First-principles data

- InGaZnO<sub>4</sub> with an amorphous structure, O atom (of a hydroxyl; neighbours Ga at 1.98 Å (which has 5 O), In at 2.21 Å (5 O), In at 2.54 Å (6 O); H at 0.975 Å; 0.98 Å from the defect) at interstitial H (charge +1; as a hydroxyl; nearest metals Ga at 2.5 Å, In at 2.7 Å, In at 2.8 Å, Ga at 3.1 Å and In at 3.1 Å): LAK ΔSCF on r2SCAN geometries (remark: a learned potential made the glass; without the cell's charged background, about 0.2 eV higher per unit of positive charge) O 1s XPS binding energy shift vs. the mean over O atoms in the defect-free film 2.13 eV
- beta-Ga2O3 (C2/m), As on O's site, charge -1, on the O site with 3 Ga at 1.84 to 1.94 Å, atom: O with 4 Ga at 1.83 to 2.18 Å, 3.0 Å from the defect: r2SCAN ΔSCF (remark: such values missed their lab check) ΔE<sub>B</sub>(O 1s) relative to the same site in the perfect lattice -0.80 eV, O 1s core-level binding energy shift relative to the average over O sites in the perfect crystal -0.69 eV, initial-state component of the oxygen 1s XPS chemical shift, referenced to the same crystallographic site in the defect-free host -0.66 eV, final-state relaxation contribution to the O 1s BE shift from the perfect-lattice value at the same site -0.14 eV
- p(2×2) asymmetric-dimer reconstruction of clean Si(100), O atom (bonded to C; one of 2 alike) of intact adsorbed CoCp(CO)2, coverage 0.85 × 10¹⁴ cm⁻²: HSE06 ΔSCF on r2SCAN+rVV10 geometries (remark: not checked against measurements; partly dissociated, with a bond stretched by over 18%; less sure, as electrons probably drifted into a level that the hole pulls down) core-level O 1s binding-energy shift (relative to O bonded to C in gaseous CoCp(CO)2) -0.50 eV
- bixbyite In2O3 (Ia-3), Au on In's site, charge 0, on the In site with 6 O at 2.13 to 2.23 Å, atom: O with 1 Au at 1.99 Å and 3 In at 2.22 to 2.25 Å, 2.0 Å from the defect: r2SCAN ΔSCF (remark: such values missed their lab check) O 1s BE shift vs. pristine crystal 0.59 eV, O 1s BE shift due to initial-state effects, relative to the perfect lattice 0.85 eV, final-state relaxation contribution to the O 1s BE shift from the perfect-lattice value -0.26 eV